PBEsol ΔSCF on r2SCAN+rVV10 geometries gives a C atom (in C11H19O2; bonded to H and 2 C) of reacted 2,2,6,6-tetramethyl-3,5-heptanedione (enol) (split into C11H19O2 (on Hf) and H (on O)) on HfO2(-111) (monoclinic, hydroxylated, 2.3 terminal OH nm⁻² + 2.3 bridging OH nm⁻²) (surface coverage 0.57 nm⁻²) (remark: not checked against measurements; other products may be lower) a core-level C 1s binding-energy shift (relative to C bonded to H and 2 C in gaseous Hthd) of -0.47 eV.

B3LYP-D4/C-PCM gives the first transition state in the aqueous cleavage of the B-O bond of B(OH)2-OSi(OH)3 (a cluster model of borosilicate glass) by water (2 further explicit waters, in pure water, associative path; at this point: B-O forms) a d(B–O) for the bond to the leaving group of 1.400 Å, an imaginary-mode frequency νi (magnitude) of 209 cm^-1, a bond-forming B–O distance of 1.916 Å and an angle between the forming bond and the leaving-group bond of 102 deg.

DFT-PBEsol predicts that a (650)-oriented metallic rhodium surface [Fm-3m] (off-cut from (110), not reconstructed) (remark: not checked against measurements) has a surface formation energy of 2.95 J/m2.

hybrid DFT (HSE06) gives C on Si's site next to Hf on Si's site in α-quartz SiO2 [P3221] (charge +1, spin 1/2, about C1 symmetry, nucleus: Si with 4 O at 1.59 to 1.68 Å, 1.68 Å from the atom with the most spin) (remark: the isotropic part lacks core polarization) a ²⁹Si a_iso of 37.7 MHz and a ²⁹Si anisotropic HFCC A_aniso (A∥ = A_iso + 2A_aniso) of -0.93 MHz.

r2SCAN+rVV10 predicts that the reaction AlCl2* → AlCl* + Cl* (decomposition of an adsorbed fragment; the group's Cl moves to a surface Si atom that is two bonds from its site, and its Al atom bonds to a surface Si atom that is bonded to its site) at the two atoms of one dimer (Si-AlCl2 and Si-Cl) on otherwise clean Si0.5Ge0.5(001)-2×1 with its in-plane lattice constant fixed to that of Si (strain −2.0%) (surface supercell of 2.36 nm²) (remark: one random arrangement of the alloy; the surface rearranged as it relaxed) has a zero-point energy correction to the activation energy of 0.00 eV and a ZPE contribution to the reaction energy ΔE of 0.01 eV.

DFT (r2SCAN) predicts that an O atom (bonded to 1 In, 1 Ga and 2 Zn; 3.90 Å from the defect) at interstitial H (charge -1; as a hydroxyl; nearest metals Ga at 2.2 Å, Zn at 2.3 Å, In at 2.4 Å, In at 3.0 Å and In at 3.0 Å) in amorphous phase of In-Ga-Zn-O with 2:1:1 cation stoichiometry (remark: such values missed their lab check; a learned potential made the glass; it may ionize in a larger cell; metals trap two of the electrons, and in HSE06 such forms are almost never as stable as charge +1) has a ¹⁷O quadrupolar coupling constant C_Q of 3.42 MHz and a quadrupolar asymmetry parameter ηQ of 0.32.

LC-ωPBE-D3(BJ)/SMD//B3LYP-D4 gives the aqueous cleavage of the Si-N bond of Si(NH2)2(OH)-NH2 (a cluster model of silicon nitride) by OH⁻ with N(CH3)4⁺ (3 further explicit waters, etchant at 1 mol/L, its parts already together, associative path) (remark: this method missed its lab check; the change with temperature is unreliable; ωB97M-V's Si-N barriers are far below those from measured etch rates) a log10 of the Eyring rate constant per bond (s⁻¹) at 80 °C and 1 M preassociated etchant of 1.0.

DFT-PBEsol gives the band of the C-C stretch of CH3 bonded to C (mixed with the rock of CH3 bonded to C; skeletal bend at C bonded to three C and N; the highest in wavenumber of 3 such; 4 modes per cell) at the reacting site after the step Si-H* + Mo(NtBu)2(NMe2)2 → Si-Mo(NtBu)2(NMe2)* + HNMe2 on (2×1)-reconstructed Si(100) surface with each dimer atom capped by a single H (simulation cell of 1.2 nm²) (remark: the product may have lower forms) an average length of the bonds undergoing the stretching vibration of 1.531 Å.

DFT (r2SCAN) predicts that an O atom (bonded to 3 In; 3.81 Å from the defect) at an O vacancy with one H 4.1 Å away (charge +1; as H on metal; the missing O was bonded to 4 In; the metals nearest to the vacant site are In at 2.2 Å, In at 2.3 Å, In at 2.5 Å, In at 2.7 Å and Zn at 2.9 Å) in amorphous In-Zn-O with In:Zn = 5:1 (remark: such values missed their lab check; a learned potential made the glass) has a ¹⁷O quadrupolar coupling constant C_Q of 5.43 MHz and a quadrupolar asymmetry parameter ηQ of 0.35.

hybrid DFT (HSE06) gives substitutional strontium on the aluminum site in luzonite-type Ga0.75Al0.25As (alloy with an ordered atomic arrangement) a shortest Sr–As bond length, q = +1 of 2.87 Å, a strontium displacement from the lattice site in the +1 charge state of 0.72 Å, a shortest Sr–As bond length, q = 0 of 2.82 Å, a strontium displacement from the lattice site in the 0 charge state of 0.64 Å, a shortest Sr–As bond length, q = -1 of 2.83 Å and a strontium displacement from the lattice site in the -1 charge state of 0.12 Å.

r2SCAN on HSE06 geometries gives the complex formed by substitutional iron on the gallium site and substitutional boron on the gallium site in wurtzite gallium(III) nitride (charge +1, spin 3, about C1 symmetry, nucleus: N with 3 Ga at 1.93 Å, 3.83 Å from the atom with the most spin) (remark: a state with opposed spins is lower; not HSE06's ground state) a ¹⁴N NQCC of 4.14 MHz and a net unpaired spin inside the atomic Voronoi polyhedron of 0.778 electrons.

PW6B95-D3(BJ)//ωB97X-D3(BJ) predicts that the reactant complex of the gas-phase protolysis AlH(CH3)2 + HN(CH3)2 → AlH(N(CH3)2)(CH3) + CH4 (singlet) (remark: not checked against measurements) has an enthalpy relative to the separated reactants at 298 K of -118.1 kJ mol⁻¹.

DFT (r2SCAN) gives CdTe (F-43m) with Cu on 6.25% of the Cd sites (9.0×10²⁰ cm⁻³) (periodic array of neutral dopants, at the undoped r2SCAN+rVV10 lattice, no spin-orbit coupling) (remark: the same calculation in HSE06 missed its lab check) a calculated doping-induced change in the separation of the host-like conduction and valence band edges of -0.142 eV.

harmonic transition-state theory on rev-vdW-DF2 predicts that the transfer of one oxygen atom from HCHO* to the surface, leaving CH2*, on Ir(111) initially covered with 1.9 Cp rings/nm² (A = 1.61 nm²) (remark: this method missed its lab check on clean surfaces' barriers; the layer has a lower arrangement that the search missed; any barrier to entering the layer is left out) has a log10 γ (reaction probability per gas-phase collision with the surface, no blocking by the layer, 300 °C) of -4.4.

LAK on r2SCAN geometries predicts that a Ga atom (bonded to 5 O; 3.78 Å from the defect) at an O vacancy holding one H (charge +1; as H on metal; the missing O was bonded to 4 In; nearest metals In at 2.0 Å, In at 2.5 Å, In at 2.6 Å, In at 3.4 Å and In at 4.2 Å) in amorphous In-Ga-Zn oxide (In:Ga:Zn = 10:1:1) (remark: such values missed their lab check; a learned potential made the glass) has a gallium-71 quadrupolar coupling C_Q of 24.2 MHz.

HSE06 on r2SCAN geometries predicts that a Zn atom (bonded to 4 O at 1.85 to 2.03 Å) in amorphous Ga-Zn-O with Ga:Zn = 1:1 (pristine structure from quench run 7) (remark: such values missed their lab check; a learned potential made the glass) has a ⁶⁷Zn NQCC (C_Q) of -24.5 MHz.